AlCl₃ adsorbed on Br-terminated Si(100)-(2×1) with one Br per dimer atom, molecular adsorption, coverage 0.85 nm⁻²
functional: r2SCAN+rVV10
remark: not checked against measurements; counts from the monomer, though the vapour can be largely dimers
adsorption energy (negative if bound): -0.53 eV

one Ir atom on free-standing graphene with a divacancy whose 4 rim atoms are replaced by N and O in turn, where it lands
functional: r2SCAN+rVV10
Bader charge on the Ir atom: 0.77 e
atomic moment of iridium by Hirshfeld analysis: 0.00 μ_B
total spin moment M_tot: 0 μ_B
shortest iridium–nitrogen distance: 1.93 angstrom
shortest iridium–oxygen distance: 1.97 angstrom

aqueous equilibrium [AsO2(OH)2]⁻ + C6H6O2 ⇌ [As(C6H4O2)(OH)4]⁻, ligand, in any protonation state: catecholate
functional: ωB97M-V/SMD//B3LYP-D4 with 12 explicit outer waters plus a DLPNO-CCSD(T) correction found without them
remark: not checked against measurements, and ωB97M-V/SMD's mean absolute error on binding constants is 1.8 log units
log_10 K (25 °C): -8.2

the gas-phase reaction Mo(cyclo[CH2CHCHCHCHCHCH])(CO)2 + SiH3NHSiH3 → MoH(cyclo[CH2CHCHCHCHCHCH])(N(SiH3)2)(CO)2, second reactant: a molecular model of an imide bridge; surface modeled: silicon nitride
functional: transition-state theory with Eckart tunneling on ωB97M-V//ωB97X-D3(BJ)
remark: not checked against measurements
log10 of the high-pressure-limit rate constant (cm³ molecule⁻¹ s⁻¹) at 100 °C: -16.5
log10 of the high-pressure-limit rate constant (cm³ molecule⁻¹ s⁻¹) at 200 °C: -16.4
log10 of the high-pressure-limit rate constant (cm³ molecule⁻¹ s⁻¹) at 300 °C: -16.3
log10 of the high-pressure-limit rate constant (cm³ molecule⁻¹ s⁻¹) at 400 °C: -16.2

gas-phase ion-pair formation e⁻ + SnMe2(NH2) → SnMe(NH2)⁺ + CH3⁻ + e⁻
functional: B2GP-PLYP-D3(BJ)//ωB97X-D3(BJ)
remark: not checked against measurements
0 K thermochemical threshold energy: 9.18 eV

interstitial F at the Si-terminated CoSi₂(111)/Si-terminated 3C-SiC(111) coincidence interface, solute coverage 1 atom per 1.10 nm², 9:13 coincidence cell, 13.9° rotation, SiC strained 1.5% and 1.5%
functional: r²SCAN
remark: this method missed its lab check; an idealized interface, with no sites tried inside the SiC; includes a transfer of charge that parted faces wouldn't have
solute-induced change in the work of separation per solute atom in the Rice-Wang model, solute on the SiC side after fracture (negative = embrittling): -3.09 eV
change in Griffith work of interfacial separation due to the solute, per unit area, solute on the SiC free surface after cleavage: -0.45 J m-2

RbAg5Se3 [P4/nbm], r2SCAN structure
functional: PBEsol + Boltzmann transport with a constant mean free path
remark: not checked against measurements; its Fermi surface is small, so slight doping could change this greatly
orbital MR (B ⊥ I, Bλ = 100 T nm, three-axis average): 2.8 %
orbital MR (B ⊥ I, Bλ = 1000 T nm, three-axis average): 99 %
longitudinal Lorentz-force magnetoresistance Δρ/ρ_0 (three-axis mean, B × mean free path = 100 T nm): 1.1 %
longitudinal Lorentz-force magnetoresistance Δρ/ρ_0 (three-axis mean, B × mean free path = 1000 T nm): 18 %

amorphous SiO2 with 4.1 OH per nm², reaction Mo(CO)6 → Mo(CO)5* + CO at a full inhibitor layer of methanesulfonic acid (bound by MeSO3H + OH* → CH3SO3* + H2O; 3.4 per nm²), 1.45 nm² cell
functional: HSE06-D3(BJ)//r2SCAN+rVV10
remark: not checked against measurements; one patch of a glass that a learned potential made; the slab has a lower form
E_TS relative to the separated reactants: 1.36 eV
E_a from the adsorbed state: 2.04 eV
ΔE_TS = E_TS(with inhibitor) − E_TS(without inhibitor), best site on each surface: 1.11 eV
reaction energy from the separated reactants to the adsorbed products: 1.22 eV
net reaction energy with reactants and products at infinite separation: 1.34 eV